* Hf₀.₅Zr₀.₅O₂ in the tetragonal P42/nmc structure with Ba replacing 6.25% of the cations, charge-balanced by vacancies on 3.12% of the O sites, Hf₁₅Zr₁₅Ba₂O₆₂ SQS supercell, one configuration, matched to the polar phase's (111) plane at 0% biaxial strain, own lowest-energy orientation: r2SCAN+rVV10 (remark: the tetragonal cell is distorted, and is tetragonal only on average) effective coordination number of barium 7.3, d_mean(Ba), bond length 2.609 Å, effective coordination number of hafnium 6.6, d_mean(Hf), bond length 2.133 Å, effective coordination number of zirconium 6.7, d_mean(Zr), bond length 2.155 Å